Within DFT (r2SCAN), ordered Cd₀.₅Mg₀.₃₇₅Zn₀.₁₂₅Te (space group No. 119) (remark: doubtful: it includes the strain energy of another functional's geometry) is found to have an energy of mixing from CdZnTe2 and CdMgTe2 in the P-4m2 structure of 3.314 meV/atom.